* clean Si(001)-2×1, reaction PH3(g) → PH2* + H* (dissociative adsorption; PH2 goes to the Si atom and H to the Ge atom) at the two atoms of one dimer (bare Si and bare Ge), 2.36 nm² cell: r2SCAN+rVV10 (remark: not checked against measurements) adsorption energy before reaction (negative if bound) -1.36 eV, reaction energy (from the separated reactants to the product) -1.95 eV
* clean Co(0001), surface Co atom (bonded to 9 Co, and to O of the adsorbate; 0.1 Å above the adsorbate-free surface's top heavy atom; one of 2 alike) beside intact adsorbed acetic acid, adsorbate coverage of 1.19 per nm²: RPBE ΔSCF on r2SCAN+rVV10 geometries (remark: its calibration, in a metal, may not carry over; about the mean of a spin-split line) core-level Co 2p3/2 binding energy (from the Fermi level, calibrated to one measured line) 778.06 eV
* gas-phase reaction Ru(MeCp)(dmpd) + H2 → Ru(dmpd)H + MeCpH, dmpd: 2,4-dimethylpentadienyl: transition-state theory on ωB97M(2)//PBE0-D3(BJ) (remark: not checked against measurements; the saddle lies below the separated products; oxidative addition wasn't searched) log10 of the rate per molecule in s⁻¹ under 100 Pa of the co-reactant (200 °C) -25.7, log10 of the rate per molecule in s⁻¹ under 100 Pa of the co-reactant (300 °C) -19.4, log10 of the rate per molecule in s⁻¹ under 100 Pa of the co-reactant (400 °C) -15.0
* a-SiO2 slab with 4.1 surface OH per nm², HfCl4 adsorbed on a full inhibitor layer of trimethoxy(phenyl)silane (bound by SiPh(OMe)3 + H* → SiC8H11O2* + CH4O; 2.1 per nm²), less one molecule per cell,, surface cell area 1.45 nm²: transition-state theory on r2SCAN+rVV10 (remark: not checked against measurements; one patch of a glass that a learned potential made; the reference layer relaxed to a lower form; the slab has a lower form; with estimated vibrations) Arrhenius activation energy of molecular desorption (250 °C) 1.34 eV, log10 of the prefactor of molecular desorption in s⁻¹ (250 °C) 17.6, log10 of the rate constant of molecular desorption in s⁻¹ (150 °C) 1.6, log10 of the rate constant of molecular desorption in s⁻¹ (250 °C) 4.7, log10 of the rate constant of molecular desorption in s⁻¹ (350 °C) 6.7
* clean W(110), MoCl5 adsorbed on a full inhibitor layer of butanoic acid (bound by nPrCOOH → C4H7O* + O* + ½ H2; 4.0 per nm²), less one molecule per cell,, surface cell area 1.48 nm²: r2SCAN+rVV10 shortest distance from the molecule's Cl to the surface's W 2.56 Å, shortest distance from the molecule's Mo to an inhibitor's O 2.14 Å, height of the precursor's Mo above the undisturbed layer's top heavy atom -2.6 Å, net Bader charge of the adsorbed molecule -1.22 e
* w-InN, W_{i} center, μi = μi(pure element) for every species: r2SCAN with HSE06 band edges (remark: an unsure finite-size correction; a lower state may be missing; the guest may have taken a host atom's site; not checked against measurements) formation energy with Fermi level in mid gap 0.94 eV, most stable charge with Fermi level in mid gap 6 e
* WOF4 + SiH2Cl2 → W(SiH2ClO)ClF4 (addition, gas phase): ωB97X-D3(BJ) Hirshfeld charge on the W in the product 0.90 e, Hirshfeld charge on the Si in the product 0.43 e
* SiGe (F-43m) with Sb on 6.25% of the Ge sites (1.5×10²¹ cm⁻³), ordered alloy, periodic array of neutral dopants, at the undoped r2SCAN lattice, no spin-orbit coupling: LAK on r2SCAN geometries (remark: not checked against measurements) number of free electrons per dopant 1
* aqueous cleavage of the Si-O bond of Si(OSiH3)2(SiH3)-OSiH3 (a cluster model of silicon's native oxide) by water, associative pathway in pure water, 3 extra explicit H2O: ωB97M-V/C-PCM//B3LYP-D4 (remark: this method missed its lab check; in ωB97M-V/SMD it lies below a neighboring minimum, so is no barrier from that side) Gibbs energy of the second transition state relative to the separated reactants (Si-O breaks and H transfer, 25 °C) 82.4 kJ/mol
* zinc-blende BP in F-43m, no. 216, Sn_{B} center, [defect] = 1×10²⁰ cm⁻³, q = +1, ignoring scattering from mobile carriers: PBEsol (partly with r2SCAN force constants) + T-matrix and Boltzmann transport (remark: the same calculation in r2SCAN missed its lab check on dopants that give free carriers; from a small supercell, whose images affect the defect strongly) mean phonon-defect scattering rate from the mass change alone (1.5 THz) 0.57 ns⁻¹, mean phonon-defect scattering rate from the mass change alone (2 THz) 2.2 ns⁻¹, mean phonon-defect scattering rate from the mass change alone (3 THz) 25 ns⁻¹, mean phonon-defect scattering rate from the mass change alone (4 THz) 360 ns⁻¹, mean phonon-defect scattering rate from the mass change alone (6 THz) 97 ns⁻¹, mean phonon-defect scattering rate from the mass change alone (8 THz) 70 ns⁻¹
* bare Si(100) in the p(2×2) buckled-dimer reconstruction, N atom (bonded to H and 2 C, and to Si of the surface) of intact adsorbed HNEtMe, adsorbate coverage of 0.85 per nm²: r2SCAN ΔSCF on r2SCAN+rVV10 geometries core-level N 1s binding energy (from the vacuum level of the adsorbate-free surface, calibrated to one measured line) 406.20 eV
* interstitially incorporated Be in amorphous Ta36Si14N50, relaxed from the largest voids, site-averaged: RPBE on r2SCAN geometries (remark: the same calculation in r2SCAN missed its lab check; a learned potential made the glass; some hops end in hardly any well; the glass settled further at some sites; single hops understate the barrier to diffusion) barrier of the easiest single hop 0.83 eV, solution energy at the easiest hop's saddle (against bulk Be) 0.46 eV
* bare TiN(100) slab, reaction [C4H7O]* + Ru(EtCp)2 → EtCp* + [C4H7O]Ru(EtCp)* (Ru(EtCp)2 = bis(ethylcyclopentadienyl)ruthenium) at a full inhibitor layer of butanal (bound by butanal → C4H7O* + ½ H2; 5.6 per nm²), less one molecule per cell,, 10 Pa gas pressure, 1.78 nm² cell: transition-state theory on r2SCAN+rVV10 (remark: not checked against measurements; from a constrained structure, not a true saddle; the final products' energy is unknown; with estimated vibrations) log10 of the net rate per site in s⁻¹, ignoring competing reactions (150 °C) -44.0, log10 of the net rate per site in s⁻¹, ignoring competing reactions (250 °C) -35.8, log10 of the net rate per site in s⁻¹, ignoring competing reactions (350 °C) -30.2
* wurtzite AlN in P63mc, Ge on Al's site, net spin 0 μB at charge +1 and 1 μB at charge 0: HSE06 hybrid DFT (remark: one charge is never the lowest (negative U)) transition level above valence band (+1/0) 5.24 eV, transition level below conduction band (+1/0) 0.35 eV
* the gas-phase dissociative electron attachment e⁻ + AlFI → AlF + I⁻: PBE0-D3(BJ)//ωB97X-D3(BJ) (remark: not checked against measurements) thermochemical threshold energy at 0 K -1.33 eV
* chlorinated rutile TiO2(110) (2.6 terminal Cl/nm², 2.6 bridging Cl/nm²), etch step *TiCl + HCl(g) → *TiCl-Cl + H (on 1 O) (HCl splitting its H-Cl bond), 1.15 nm² supercell: RPBE//r2SCAN+rVV10 (remark: not checked against measurements; a higher saddle may lie on the way; includes the strain of a crowded layer; sensitive to the slab's thickness; the saddle covers only a later part of the step) activation barrier (from the adsorbed state) 0.11 eV, transition-state energy (relative to the separated reactants) 0.28 eV, overall barrier (largest rise from any state to a later one) 0.28 eV
* freestanding (112)-oriented tetragonal HfO2 (P42/nmc) thin film with a thickness of 8 cation layers, clean (2×1) slab, indexed to a 3.6 Å × 3.6 Å × 5.2 Å cell: one-shot HSE06 on r2SCAN+rVV10 orbitals and geometries (remark: not checked against measurements) energy of the crystal that it was cut from relative to the bulk monoclinic (P21/c) phase 155.5 meV per cation
* Pd2As in Cmc21, r2SCAN structure, axes a < c < b: HSE06 + Boltzmann transport with a constant mean free path (remark: not checked against measurements) transverse orbital magnetoresistance Δρ/ρ (averaged over three axes, with field times mean free path at 100 T nm) 2.3 %, transverse orbital magnetoresistance Δρ/ρ (averaged over three axes, with field times mean free path at 1000 T nm) 83 %, longitudinal orbital magnetoresistance Δρ/ρ (averaged over three axes, with field times mean free path at 100 T nm) 0.99 %, longitudinal orbital magnetoresistance Δρ/ρ (averaged over three axes, with field times mean free path at 1000 T nm) 20 %
* Ge:Ga (Fd-3m, [Ga] = 8.1×10²⁰ cm⁻³, 1.85% of Ge sites), periodically doped with neutral impurities, r2SCAN cell parameters from before doping, excluding SOC, CB edge read at the L point: r2SCAN meta-GGA (remark: not checked against measurements) Fermi level below the valence band edge (undoped host with as many holes in rigid bands) 0.364 eV, density of states at the Fermi level (undoped host with as many holes in rigid bands) 3.7e+21 per eV per cm³
* neutral Ar atom interacting with a neutral Te atom in vacuum, most stable electronic state found, E = 0 for the dissociated atoms: scalar-relativistic Hartree-Fock (remark: not checked against measurements) interaction energy (0.25 Å apart) 9732.0 eV, interaction energy (0.3 Å apart) 6464.4 eV, interaction energy (0.35 Å apart) 4367.1 eV, interaction energy (0.4 Å apart) 3073.3 eV, interaction energy (0.45 Å apart) 2240.8 eV, interaction energy (0.5 Å apart) 1685.9 eV
* the aqueous conversion of [Zr(NH2O)(OH)3(H2O)2] (distorted pentagonal bipyramidal, singlet, ligand bound by 1 O on N and 1 amine N) to [Zr(NH2OH)(OH)4] (trigonal bipyramidal, singlet, ligand bound by 1 O on N, protonated at amine N), balanced by liquid water; ligand, in any protonation state: hydroxylamine: PBE0-D3(BJ)/SMD//B3LYP-D4 with no outer waters (remark: not checked against measurements) standard Gibbs energy change at 25 °C -4.4 kJ/mol
* glassy Al2O3, reaction Al-O + HCl → Al-Cl + H-O of one molecule with one Al-O bond, at one 1.76 Å bond picked for a low product, with the attacked Al bonded to 4 O, and the leaving O to 3 Al at angles of 97° and 128° to the bond, in the product: r2SCAN+rVV10 (remark: a learned potential made the glass; other bonds change too; the molecule splits at another bond first; the attacked bond doesn't fully break) distance from the attacked Al to the leaving O 2.23 Å, distance from the attacked Al to the molecule's Cl 2.48 Å, distance from the molecule's Cl to the transferred H 4.15 Å, distance from the leaving O to the transferred H 0.98 Å
* gaseous Mn(CO)2⁻, triplet, anion of: dicarbonylmanganese: B2GP-PLYP-D3(BJ)//ωB97X-D3(BJ) (remark: the quintet is spin-contaminated, so the true gap may differ much; a ground state's spin is unsure) electronic energy of the quintet relative to the triplet 0.05 eV
* self-trapped holes (a peroxide at charge +2) in amorphous In-Ga-Zn oxide (In:Ga:Zn = 1:3:6), on atoms within a few Å of an O site at the top of the valence band, originally bonded to Zn at 1.96 Å, Zn at 1.96 Å, Zn at 2.02 Å, Zn at 2.04 Å: HSE06 hybrid DFT (remark: a learned potential made the glass; not checked against measurements, and a related check on crystals missed; a single hole may be bound too weakly; one site in one model; a lower form of another sort isn't counted) transition level below conduction band (+2/+1) 1.23 eV, transition level below conduction band (+1/0) 2.18 eV, transition level above valence band (+2/+1) 1.30 eV, transition level above valence band (+1/0) 0.34 eV
* bare GaN(10-10) slab, etch step CH3F(g) → CH3 (on 1 N) + F (on 1 Ga) (CH3F breaking its C-F bond), cell area 0.99 nm²: r2SCAN+rVV10 zero-point correction to the activation barrier (from the adsorbed state) -0.07 eV, zero-point correction to the transition-state energy (relative to the separated reactants) -0.03 eV, zero-point correction to the adsorption energy before reaction 0.04 eV, zero-point correction to the reaction energy (from the separated reactants to the product) 0.05 eV
* gas-phase reaction PH2(NMe2) → PH + HNMe2: ωB97M-V//PBE0-D3(BJ) (remark: not checked against measurements) reaction enthalpy at 298 K 218.1 kJ/mol, Gibbs energy of reaction at 298 K and 1 bar 174 kJ/mol, Gibbs energy of reaction at 500 K and 1 bar 145 kJ/mol, Gibbs energy of reaction at 700 K and 1 bar 116 kJ/mol
* 4H-SiC in P63mc, no. 186, H_{i}–Be_{Si} pair, 4H polytype, charge -1, nearly C3v symmetry, atom: the defect's Be, with 1 H and 3 C as neighbours: r2SCAN meta-GGA single-atom (Einstein) wavenumber (stiffest axis, with all other atoms held) 647 cm-1, single-atom (Einstein) wavenumber (middle axis, with all other atoms held) 639 cm-1, single-atom (Einstein) wavenumber (softest axis, with all other atoms held) 563 cm-1
* Ir(EtCp)(chd) adsorbed on Ir(211) precovered with 7.7 O per nm², 1.82 nm² cell, chd: 1,3-cyclohexadiene: r2SCAN+rVV10//rev-vdW-DF2 (remark: the same calculation in rev-vdW-DF2 missed its lab check on clean surfaces) adsorption energy (negative if bound) -2.31 eV
* polar Pca2₁ phase of ZrO2 with 18.8 cat.% Tm and compensating vacancies on 4.69% of O sites, unstressed, one Zr26Tm6O61 special quasi-random structure, single-domain, long axis labelled 1, positive 3 along the polarization relative to the fluorite parent phase: DFT (PBEsol) (remark: not checked against measurements; the polar phase is strongly distorted; functionals disagree widely) piezoelectric constant e33 0.29 C/m²
* non-crystalline InGaZnO4, Ga atom (bonded to 4 O; 3.04 Å from the defect) at interstitial H (charge -1; as a hydroxyl; nearest metals Ga at 2.2 Å, Zn at 2.4 Å, Ga at 2.4 Å, In at 2.9 Å and Ga at 3.0 Å): LAK on r2SCAN geometries (remark: such values missed their lab check; a learned potential made the glass; metals trap two of the electrons, and in HSE06 such forms are almost never as stable as charge +1; includes a lasting rearrangement of the glass) quadrupole coupling C_Q of ⁷¹Ga -11.0 MHz
* dissociation of VCl3(NCO) into VCl2(NCO) and Cl in the gas phase: B2GP-PLYP-D3(BJ)//ωB97X-D3(BJ) (remark: not checked against measurements; an electronic state is unsure) bond dissociation energy at 0 K 3.44 eV
* polar orthorhombic (Pca21) HfO2 with Al on 12.5% of the cation sites and Ta on 12.5% of the cation sites, no applied stress, one SQS realization with cell contents Hf24Al4Ta4O64: r2SCAN+rVV10 volume per cation site 32.62 Å³, mean polar displacement of the anions from their fluorite sites 0.212 Å